Simulation summary

At the r2SCAN level, LuSiO3 (space group No. 92) shows an EST (electron) of 1.01 eV, a self-trapped electron level depth of 2.41 eV and an energy gain from electron self-localization on a metal or metalloid atom of 1.01 eV. According to r2SCAN, Ti3SnO8 (space group C2/m) has an EST (electron) of 0.41 eV, a self-trapped electron level depth of 1.18 eV and an E_CBM − E_level for an electron self-trapped on titanium of 1.18 eV. At the r2SCAN level, BeZnS2 (space group No. 33) (remark: no self-trapped carrier was found) shows an EST (electron) of 0.00 eV. According to r2SCAN, Ti13Zn6O32 (space group No. 146) has an EST (electron) of 0.66 eV, a self-trapped electron level depth of 1.56 eV and an E_CBM − E_level for an electron self-trapped on titanium of 1.56 eV. According to r2SCAN, LiLa2TaO6 (space group P21/c) has an EST (electron) of 0.66 eV, a self-trapped electron level depth of 1.70 eV and an E_CBM − E_level for an electron self-trapped on tantalum of 1.70 eV. At the r2SCAN level, Lu2BiScB4O12 (space group No. 1) shows an EST (electron) of 1.46 eV, a self-trapped electron level depth of 3.11 eV and an energy gain from electron self-localization on a metal or metalloid atom of 1.46 eV. At the r2SCAN level, Zr2InTl3O10 (space group No. 2) (remark: no self-trapped carrier was found) shows an EST (electron) of 0.00 eV. At the r2SCAN level, LuGeO3 (space group No. 92) shows an EST (electron) of 1.00 eV, a self-trapped electron level depth of 2.16 eV and an energy gain from electron self-localization on a metal or metalloid atom of 1.00 eV. According to r2SCAN+rVV10, ZnSi2O5 (space group No. 13) has an EST (electron) of 0.25 eV, a self-trapped electron level depth of 2.32 eV and an E_CBM − E_level for an electron self-trapped on zinc of 2.32 eV. At the r2SCAN level, tin niobate (space group No. 15) shows an EST (electron) of 0.21 eV and a self-trapped electron level depth of 0.87 eV. At the r2SCAN level, dilithium tungstate (space group No. 82) shows an EST (electron) of 1.02 eV, a self-trapped electron level depth of 2.33 eV and an E_CBM − E_level for an electron self-trapped on tungsten of 2.33 eV. According to r2SCAN, TiZrSrO5 (space group No. 15) has an EST (electron) of 0.69 eV, a self-trapped electron level depth of 1.91 eV and an energy gain from electron self-localization on a metal or metalloid atom of 0.69 eV. At the r2SCAN level, NaCaBiWO6 (space group Pna21) shows an EST (electron) of 0.99 eV, a self-trapped electron level depth of 2.52 eV and an energy gain from electron self-localization on a metal or metalloid atom of 0.99 eV. At the r2SCAN level, TiInTl3GeO10 (space group No. 6) (remark: no self-trapped carrier was found) shows an EST (electron) of 0.00 eV. According to r2SCAN, TlNaKRbF6 (space group No. 4) has an EST (electron) of 1.63 eV, a self-trapped electron level depth of 3.65 eV and an energy gain from electron self-localization on a metal or metalloid atom of 1.63 eV. At the r2SCAN+rVV10 level, NbTaO5 (space group No. 8) (remark: no self-trapped carrier was found) shows an EST (electron) of 0.00 eV.